Simulation summary

## NbCo2Cu intermetallic (space group Fm-3m, cubic), +0.75% equibiaxial strain in (001)
SCAN results
density of states N(E) averaged over approximately EF ± 0.2 eV: 0.324 states/eV per atom
mean carrier speed at the Fermi energy: 3.282 10⁵ m/s
strain energy Es: 0.631 meV atom⁻¹
direction-averaged in-plane stress σip (positive for tension): 1.279 GPa

## Rb2WOCl5 (space group I4mm), +1.5% uniaxial strain along [001], other dimensions held
DFT-HSE06 results
density of states N(E) averaged over approximately EF ± 0.2 eV: 0.431 states/eV per atom

## Mg3Sc4Ta (space group P4/mmm)
MS-B86bl results
density of states N(E) averaged over approximately EF ± 0.2 eV: 1.021 states/eV per atom

## AgPt3 (space group Pmmm), on the lattice of RhPt3
vdW-DF-C09 results
density of states N(E) averaged over approximately EF ± 0.2 eV: 1.267 states/eV per atom
mean carrier speed at the Fermi energy: 2.998 10⁵ m/s

## ZrHfIr6 intermetallic (space group P4/mmm, tetragonal)
r2SCAN+SOC results
density of states N(E) averaged over approximately EF ± 0.2 eV: 0.670 states/eV per atom

## magnesium iron fluoride (MgFeF6) (space group R-3, rhombohedral)
DFT-r2SCAN results
remark: doubtful: the average over energy may be far from the value at the Fermi level itself, and can even change the other way
density of states N(E) averaged over approximately EF ± 0.2 eV: 0.611 states/eV per atom

## Si2Se3 (space group R-3m, rhombohedral)
mBEEF results
density of states N(E) averaged over approximately EF ± 0.2 eV: 0.245 states/eV per atom

## Rh2ZnIn (space group P4/mmm)
mBEEF results
density of states N(E) averaged over approximately EF ± 0.2 eV: 0.303 states/eV per atom
mean carrier speed at the Fermi energy: 6.743 10⁵ m/s